Simulation summary

Ca4Mg (#114), (110) face, film thickness 19.9 Å | MEAM (force field) | surface energy per unit area 0.4 J/m^2
As2SiTi3Zr3 (#189), (10-10) face, film thickness 17.9 Å | MACE-MPA-0 (machine-learned potential) | surface energy per unit area 1.6 J/m^2
Ti2V2Ir (I4/mmm), (110) surface, 8.6 Å film | r2SCAN | surface energy per unit area 2.4 J/m^2
SrMg6La5 (Immm), (100) surface, 8.3 Å film | HSE06 (remark: doubtful: it includes the strain energy of another functional's geometry) | surface energy per unit area 0.8 J/m^2
In4Sn (P4/nbm), (001) surface, 13.1 Å film | PET-OMAD-S (machine-learned potential) | surface energy per unit area 0.5 J/m^2
zirconium titanate (ZrTiO4) (#109), (110) face, film thickness 4.7 Å | LDA (remark: doubtful: it includes the strain energy of another functional's geometry) | surface energy per unit area 1.2 J/m^2
As2CuPtSr (#129), (100) face, film thickness 6.5 Å | PET-MAD-S 1.6 (machine-learned potential) | surface energy per unit area 0.8 J/m^2
GeNiV (#11), (110) face, film thickness 11.3 Å | PBEsol | surface energy per unit area 2.3 J/m^2